First-principles data

We ran r²SCAN on a neutral Ir vacancy (5-fold site) in La₂Ir₃PtSn₄ in P-4m2 (simulation box of 30 atoms) and found that its mean radial shift ⟨Δr⟩ of the defect's first neighbours (negative if inward) is -0.113 Å and its maximum atomic displacement in the host lattice is 0.346 Å.
We ran r²SCAN on a neutral Te vacancy in KScSeTe in R3m (simulation box of 28 atoms) and found that its mean radial shift ⟨Δr⟩ of the defect's first neighbours (negative if inward) is 0.160 Å and its maximum atomic displacement in the host lattice is 0.161 Å.
When a neutral In-on-Se antisite defect (site 7 of 8) in ordered In₀.₈₇₅Ga₀.₁₂₅Se in P3m1 (simulation box of 48 atoms) is calculated with r2SCAN+D3(BJ), the mean radial shift ⟨Δr⟩ of the defect's first neighbours (negative if inward) is -0.126 Å and the maximum atomic displacement in the host lattice is 0.374 Å.
When a neutral In-on-Ga antisite (next to 1 In and 3 Se) in In2Ga2SeTe3 in P3m1 (32-atom cell) is calculated with rVV10, the mean radial shift ⟨Δr⟩ of the defect's first neighbours (negative if inward) is 0.134 Å and the maximum atomic displacement in the host lattice is 0.136 Å.
When a neutral Au vacancy in Ni₂AuCu in I-4m2 (simulation box of 32 atoms) is calculated with r²SCAN, the mean radial shift ⟨Δr⟩ of the defect's first neighbours (negative if inward) is -0.094 Å and the maximum atomic displacement in the host lattice is 0.107 Å.
When a neutral Al vacancy in MnFeAl2 in Fm-3m (32-atom cell) is calculated with r²SCAN, the mean radial shift ⟨Δr⟩ of the defect's first neighbours (negative if inward) is -0.334 Å and the maximum atomic displacement in the host lattice is 0.753 Å.
We ran r²SCAN on a neutral B vacancy in GaAl₂BAs₄ in Pmm2 (simulation box of 64 atoms) and found that its mean radial shift ⟨Δr⟩ of the defect's first neighbours (negative if inward) is 0.083 Å and its maximum atomic displacement in the host lattice is 0.264 Å.
We ran r²SCAN on a neutral Cu vacancy in ScCu₂O₄ in I4₁/a (simulation box of 28 atoms) and found that its mean radial shift ⟨Δr⟩ of the defect's first neighbours (negative if inward) is 0.199 Å and its maximum atomic displacement in the host lattice is 0.219 Å.